[r2SCAN+rVV10] Lu-doped tetragonal (P42/nmc) Hf0.5Zr0.5O2 with Lu on 6.25% of cation sites and compensating vacancies on 1.56% of O sites, lattice-matched to the polar phase's (001) plane under -2% biaxial strain, own minimum-energy orientation, cation disorder from a single Hf15Zr15Lu2O63 SQS: effective coordination of Lu atoms = 7.6, mean interatomic distance from Lu to its bonded neighbors = 2.269 Å, effective coordination of Hf atoms = 6.7, mean interatomic distance from Hf to its bonded neighbors = 2.129 Å, effective coordination of Zr atoms = 7.0, mean interatomic distance from Zr to its bonded neighbors = 2.153 Å
[r2SCAN+rVV10] antipolar orthorhombic Pbca ZrO2 with a cerium cation fraction of 6.25%, lattice-matched to the polar phase's (111) plane under +2% biaxial strain, own minimum-energy orientation, cation disorder from a single Zr30Ce2O64 SQS: cell volume per cation = 34.96 Å^3, in-plane film stress, averaged over the two in-plane directions (tensile > 0) = 7.4 GPa
[transition-state theory on rev-vdW-DF2//r2SCAN+rVV10] amorphous Al2O3 surface bearing 7.2 OH groups per nm², reaction GeH4 → GeH3* + H*, supercell area 1.11 nm², p_gas = 10 Pa (remark: this method missed its lab check on sticking probabilities; includes a surface proton's move; one patch of a glass that a learned potential made; the product can fall back, so it assumes a further step that takes 1 s; the slab has a lower form; with estimated vibrations): log₁₀ of the net reaction rate per surface site (s⁻¹) at 150 °C, side reactions ignored = -20.3, log₁₀ of the net reaction rate per surface site (s⁻¹) at 250 °C, side reactions ignored = -18.6, log₁₀ of the net reaction rate per surface site (s⁻¹) at 350 °C, side reactions ignored = -17.5, log₁₀ of the net reaction rate per surface site (s⁻¹) at 450 °C, side reactions ignored = -16.7
[r2SCAN with HSE06 band edges] baddeleyite-type HfO2, tungsten substitutional on hafnium (remark: a further charge may be stable): maximum stable charge state = 2 e, minimum stable charge q_min = -2 e
[GGA-PBEsol] ZrO2, antipolar o-phase (Pbca), Ca on 3.12% of cation sites, 1.56% of O sites vacant for charge compensation and another 1.56% of O sites vacant without compensation, fully relaxed, single Zr31CaO62 SQS (remark: not checked against measurements): total energy relative to the ferroelectric orthorhombic phase (Pca21) = -9.4 meV per formula unit
[a collision-limit estimate on ωB97M(2)//PBE0-D3(BJ)] the gas-phase reaction AuCl(thf) → AuCl + THF, thf: tetrahydrofuran (remark: not checked against measurements): common logarithm of an upper bound on the high-pressure-limit rate constant in s⁻¹ at 200 °C = 1.7, common logarithm of an upper bound on the high-pressure-limit rate constant in s⁻¹ at 300 °C = 4.5, common logarithm of an upper bound on the high-pressure-limit rate constant in s⁻¹ at 400 °C = 6.5
[HSE06 on r2SCAN geometries] amorphous InGaZnO4 (cooled at 3 K/ps), O atom (bonded to 2 In and 1 Zn at 1.94 to 2.10 Å) (the lower in coupling of 2 such), defect-free, quenched sample 3 (remark: such values missed their lab check; a learned potential made the glass): ¹⁷O NMR quadrupolar coupling parameter C_Q = 4.95 MHz
[PBEsol on r2SCAN+rVV10 geometries] Hf_Zr at the 180° domain wall on (110) in polar orthorhombic Hf0.5Zr0.5O2 (space group Pca2_1), with the tetragonal pattern reversed and the polar layers in register, cations ordered in planes that alternate along c, charge 0, defect at (0, 0.5, 0.5) of the non-polar parent's cell, one defect per 74 Å² of wall (remark: not checked against measurements): binding energy between defect and domain wall, Eb > 0 for attraction = 0.005 eV, absolute value of the defect energy difference between the two domains = 0.000 eV